baddeleyite-type hafnium(IV) oxide, Se at the O position, CN = 3 O site, neutral, Se relaxes off the ideal substitutional position
functional: r2SCAN
minimum selenium–hafnium separation within the combined coordination environment of Se and its starting site: 2.44 Å
Se–Hf stretching force constant for the nearest Hf among the neighbors of Se and of its initial site: 12.3 eV/Å²
Se–Hf distance for the 2nd nearest Hf atom among the neighbors of Se and of its initial site: 2.44 Å
Se–Hf stretching force constant for the 2nd nearest Hf atom among the neighbors of Se and of its initial site: 13.2 eV/Å²
d(Se–Hf) for the 3rd closest Hf neighboring Se or its starting site: 2.64 Å
Se–Hf bond-stretching force constant (3rd closest Hf atom among the neighbours of Se and of its original site): 5.2 eV/Å²